At the DFT-PBE level, InGa2AlO6 [R3] (-0.5% biaxial strain in the (0001) plane) shows a computed smallest direct gap of 2.578 eV.
According to DFT (LDA), InAuO$_2$ [R-3m, No. 166] has a lowest optical phonon at the zone centre (negative if imaginary) of 93.45 cm⁻¹.
According to DFT-PBEsol, CaSO$_4$ [Cmcm, No. 63] has an electron effective mass of 0.62 electron masses.
At the DFT-PBE level, Hg3S2Se [Cm] shows a computed band gap of 0.00 eV.
At the DFT-PBE level, CdCaAsBr [Pmm2, No. 25] (at 2 GPa) (remark: without LO-TO splitting) shows a highest zone-center phonon of 201 cm⁻¹.
At the DFT-PBE level, bcc Fe (+2% biaxial strain in the (001) plane, other dimensions held) shows a mean distance to the nearest neighbour of 2.485 Å, a shortest distance from Fe to its first shell of neighbours of 2.485 Å and a longest distance from Fe to its first shell of neighbours of 2.485 Å.
At the DFT (r2SCAN) level, NbW3C2N2 [Pmm2] (remark: doubtful: it includes the strain energy of another functional's geometry) shows a formation energy of -0.54 eV per atom.
At the DFT-PBEsol level, ordered W$_{0.8}$Mo$_{0.2}$N [P-6m2, No. 187] (-1.6% biaxial strain in the (0001) plane) shows a strain normal to the (0001) plane of 1.193 %.
At the BLYP level, VMoNb$_2$O$_8$ [Pm, No. 6] shows a magnetic moment of 0.15 μB per atom.
According to r²SCAN+D3(BJ), RuBr3 [P63/mcm] (-1.2% biaxial strain in the (0001) plane) has a strain normal to the (0001) plane of 0.255 %.
According to DFT-PBEsol, ordered LiCl$_{0.5}$Br$_{0.5}$ [P3m1, No. 156] (-1% biaxial strain in the (0001) plane) (remark: without LO-TO splitting) has a highest zone-center phonon of 377 cm⁻¹.
At the DFT-PBEsol level, ZnO [P6$_3$mc, No. 186] (remark: without LO-TO splitting) shows a highest zone-center phonon of 541 cm⁻¹.
According to AM05, Nb$_5$Zr [P2/m, No. 10] has a density of states within about 0.2 eV of the Fermi level of 1.499 states/eV per atom.
According to DFT-PBEsol, ordered Hf$_{0.5}$Zr$_{0.5}$O$_2$ [Pmmn, No. 59] (at 8 GPa) has a volume of 10.5 Å³ per atom.
At the DFT-PBE level, Al$_2$CuCo [Fm-3m, No. 225] shows a lowest optical phonon at the zone centre (negative if imaginary) of 151.4 cm⁻¹.
According to LAK, a 2D sheet of NbOBrI (+1.5% biaxial strain in its plane) has a computed band gap of 1.24 eV.
According to DFT-PBEsol, Ge$_2$Si [I4/mmm, No. 139] (remark: doubtful: it includes the strain energy of another functional's geometry) has an energy relative to the P3m1 structure of 336.5 meV/atom.
Experiment gives RuTe2 (C2 (pyrite type), Pa-3) at ambient pressure a = 6.36 Å. Experiment gives RuTe2 (pyrite, Pa-3) at ambient pressure a density of 9.066 g/cm³. At the DFT (r2SCAN) level, RuTe2 [Pa-3] (at 6 GPa) shows a lattice constant a of 6.347 Å, a density of 9.257 g/cm³, a mean distance to the nearest neighbour of 2.627 Å and a mean distance from the Te site to its 4 nearest neighbours of 2.669 Å.
At the DFT-PBEsol level, a sheet of NbSe2 (-0.5% biaxial strain in its plane) shows a lowest optical phonon at the zone centre (negative if imaginary) of 130.6 cm⁻¹.
At the DFT-PBE level, 2H-CuYO$_2$ [P6$_3$/mmc, No. 194] (at 3 GPa) shows a static dielectric constant of 10.8.
According to PET-MAD-S 1.6 (machine-learned potential), Ni₂PtRuSi₄ [Pm] has a volume of 13.2 Å³ per atom.
According to DFT (r2SCAN), CoCr$_4$Li$_5$O$_{10}$ [R-3m, No. 166] has a computed gap between filled and empty bands at the mesh's k-points, which can be wider than the band gap (0 if under 0.1 eV) of 1.59 eV.
According to DFT-PBEsol, Nb2TiVS8 [Cm] (+2% biaxial strain in the (001) plane) has a magnetic moment of 0.10 μB per atom.
At the DFT-PBEsol level, InAu$_4$Sb [F-43m, No. 216] (at 2 GPa) shows a lattice constant a of 7.809 Å, a density of 14.29 g/cm³, a mean distance to the nearest neighbour of 2.920 Å, a shortest distance from Sb to its first shell of neighbours of 3.238 Å, a longest distance from Sb to its first shell of neighbours of 3.382 Å and a change in volume of -1.585 %.